Calculated properties

Q: What does DFT-PBE give for GeO2 in C2/c (remark: doubtful)?
A: The mean nearest-neighbour distance is 1.766 Å and the average nearest-neighbor distance at the 4-coordinate Ge site is 1.774 Å.

Q: What does PBE+D3(BJ) give for BiSbTe3 in R-3m (+3% axial strain along [1-100] at fixed cross-section)?
A: The mean nearest-neighbour distance is 3.081 Å, the shortest Sb–neighbor distance in the first coordination shell is 3.026 Å and the distance from antimony to the furthest atom in its first coordination sphere is 3.197 Å.

Task: estimate the DFT-PBE result for a 2D sheet of In3GaTe4 (biaxial in-plane strain ε = +3%).
Answer: mean nearest-neighbour distance 2.782 Å, z_max − z_min of the atomic positions 5.424 Å, shortest In–neighbor distance in the first coordination shell 2.668 Å and distance from indium to the furthest atom in its first coordination sphere 2.935 Å

Task: estimate the PBE+D3(BJ) result for CaI2 in P63mc (on the lattice of CdI2).
Answer: mean nearest-neighbour distance 3.063 Å and average nearest-neighbor distance at the 6-coordinate Ca site 3.063 Å

Q: What does rev-vdW-DF2 give for Pb2OSe in P-4m2 (same cell size and shape as Pb2OS)?
A: The mean nearest-neighbour distance is 2.716 Å and the average nearest-neighbor distance at the 4-coordinate Se site is 2.716 Å.

Task: estimate the DFT (r2SCAN) result for Zr3CN in R-3 (+1.6% axial strain along [0001] at fixed cross-section).
Answer: mean nearest-neighbour distance 2.305 Å, shortest N–neighbor distance in the first coordination shell 2.304 Å and distance from nitrogen to the furthest atom in its first coordination sphere 2.336 Å

Q: What does DFT (r2SCAN) give for Ti2Nb3Mo3 in Pmm2 (+2.4% biaxial strain in the (010) plane, other dimensions held)?
A: The mean nearest-neighbour distance is 2.791 Å, the shortest Nb–neighbor distance in the first coordination shell is 2.760 Å and the distance from niobium to the furthest atom in its first coordination sphere is 3.468 Å.

Task: estimate the DFT-PBE result for ZnSiO3 in R-3 (on the lattice of ZnGeO3).
Answer: mean nearest-neighbour distance 1.896 Å and average nearest-neighbor distance at the 6-coordinate Si site 1.865 Å

Task: estimate the DFT-PBE result for AgNi2Al in P3m1 (-3.6% biaxial strain in the (10-10) plane, other dimensions held).
Answer: mean nearest-neighbour distance 2.460 Å, shortest Al–neighbor distance in the first coordination shell 2.385 Å and distance from aluminum to the furthest atom in its first coordination sphere 2.730 Å

Q: What does DFT-PBEsol give for a sheet of ZrS2 (+3% biaxial strain in its plane)?
A: The mean nearest-neighbour distance is 2.601 Å, the z_max − z_min of the atomic positions is 3.082 Å, the shortest Zr–neighbor distance in the first coordination shell is 2.601 Å and the distance from zirconium to the furthest atom in its first coordination sphere is 2.601 Å.

Task: estimate the DFT (r2SCAN) result for TiGeSi2O8 in Imm2 (same cell size and shape as SnGeSi2O8).
Answer: mean nearest-neighbour distance 1.813 Å and average nearest-neighbor distance at the 6-coordinate Ti site 1.959 Å

Q: What does DFT (r2SCAN) give for YTaO4 in I-4m2 (ε_biax = +2.4% in the (001) plane, all other strains zero)?
A: The mean nearest-neighbour distance is 2.039 Å, the shortest Y–neighbor distance in the first coordination shell is 2.197 Å and the distance from yttrium to the furthest atom in its first coordination sphere is 2.197 Å.

Q: What does DFT-PBEsol give for CoNi4Si10 in Immm (ε_biax = +2.4% in the (001) plane, all other strains zero)?
A: The mean nearest-neighbour distance is 2.337 Å, the shortest Si–neighbor distance in the first coordination shell is 2.319 Å and the distance from silicon to the furthest atom in its first coordination sphere is 2.376 Å.

Q: What does PBE+D3(BJ) give for 1T-HfSe2 in P-3m1 (ε_biax = +1.6% in the (0001) plane, all other strains zero)?
A: The mean nearest-neighbour distance is 2.680 Å, the shortest Hf–neighbor distance in the first coordination shell is 2.680 Å and the distance from hafnium to the furthest atom in its first coordination sphere is 2.680 Å.

Q: What does DFT-PBEsol give for Pt2NCl in P-4m2 (ε_biax = +1.6% in the (001) plane, all other strains zero)?
A: The mean nearest-neighbour distance is 2.136 Å, the shortest N–neighbor distance in the first coordination shell is 2.019 Å and the distance from nitrogen to the furthest atom in its first coordination sphere is 2.019 Å.

Q: What does PBE+D3(BJ) give for MgSn3O4 in Cm (+2.4% axial strain along [001] at fixed cross-section)?
A: The mean nearest-neighbour distance is 2.103 Å, the shortest O–neighbor distance in the first coordination shell is 1.973 Å and the distance from oxygen to the furthest atom in its first coordination sphere is 2.748 Å.

Task: estimate the DFT-PBE result for Bi2RuFeO6 in R3 (+1.6% uniaxial strain along [0001], other dimensions held).
Answer: mean nearest-neighbour distance 2.089 Å, shortest Ru–neighbor distance in the first coordination shell 2.054 Å and distance from ruthenium to the furthest atom in its first coordination sphere 2.055 Å

Task: estimate the DFT-PBE result for CdGeSi2O7 in C2 (same cell size and shape as CdSnSi2O7).
Answer: mean nearest-neighbour distance 1.756 Å and average nearest-neighbor distance at the 6-coordinate Ge site 2.007 Å

Q: What does DFT-PBEsol give for Zn7S4Se3 in R3m (ε_biax = +2.4% in the (0001) plane, all other strains zero)?
A: The mean nearest-neighbour distance is 2.384 Å, the shortest Se–neighbor distance in the first coordination shell is 2.444 Å and the distance from selenium to the furthest atom in its first coordination sphere is 2.466 Å.

Task: estimate the DFT-PBE result for ScYO3 in P63/mmc (same cell size and shape as ScInO3).
Answer: mean nearest-neighbour distance 2.144 Å and average nearest-neighbor distance at the 5-coordinate Y site 2.106 Å

Task: estimate the DFT-PBE result for K3Au3Sb2 in R-3m (on the lattice of Rb3Au3Sb2).
Answer: mean nearest-neighbour distance 3.099 Å and average first-shell bond length around the K site 4.000 Å

Q: What does DFT-PBEsol give for hexagonal La2O3 in P-3m1 (+2.25% shear strain between [1-100] and [11-20])?
A: The mean nearest-neighbour distance is 2.411 Å, the shortest O–neighbor distance in the first coordination shell is 2.347 Å and the distance from oxygen to the furthest atom in its first coordination sphere is 2.728 Å.

Task: estimate the DFT-PBE result for Pb4SSe2Te in R3m (ε_biax = +1% in the (0001) plane, all other strains zero).
Answer: mean nearest-neighbour distance 3.115 Å, shortest Se–neighbor distance in the first coordination shell 3.119 Å and distance from selenium to the furthest atom in its first coordination sphere 3.144 Å

Q: What does DFT (LDA) give for CdHgSSe in P3m1 (+2% biaxial strain in the (0001) plane, other dimensions held)?
A: The mean nearest-neighbour distance is 2.574 Å, the shortest Se–neighbor distance in the first coordination shell is 2.635 Å and the distance from selenium to the furthest atom in its first coordination sphere is 2.650 Å.